Within ωB97M-V/SMD//B3LYP-D4, TS2 for W–O bond cleavage in WO2(OH)-OWO2OH (WO3 cluster model) by aqueous H2PO4⁻ (3 further explicit waters, etchant at 1 mol/L, a path on which the metal first binds the new group; at this point: W-O forms) is found to have a Wiberg bond index of the W–O bond to the leaving group of 0.91, an intrinsic atomic orbital partial charge on the central tungsten atom of 2.06 e, a leaving O atom charge (IAO) of -0.80 e and a Wiberg bond index of the forming W–O bond of 0.07.